| Crystal | Case | Functional | Remark | Step dipole moment per repeat unit (positive when it reduces the work function) [D] |
|---|---|---|---|---|
| WSi2 (tungsten silicide) | [1-11]-oriented step edge on the (110) face, C11b structure, unreconstructed, one layer high, from the vicinal (3 2 -1) surface with terraces 9.8 Å wide, third lowest-energy edge termination in PBEsol at midway chemical potentials, whose least coordinated atom is W with 5 neighbours, with 1 fewer Si atom per period than the crystal and its terraces would have | r²SCAN+rVV10 on rescaled PBEsol geometries | such dipoles came out smaller than the few measured ones | 0.317 |